r2SCAN meta-GGA gives Mn5GaB2 [I4/mcm, #140] a K_0 of 135 GPa.
r²SCAN+rVV10 predicts that SrTh2SnBiSb [P3m1, #156] has a K_0 of 57 GPa.
r2SCAN meta-GGA gives Mg2GaGe2P5 [C222_1, #20] a K_0 of 74 GPa.
r2SCAN meta-GGA predicts that La4Cu4O4SeS3 [P4mm, #99] has a K_0 of 88 GPa.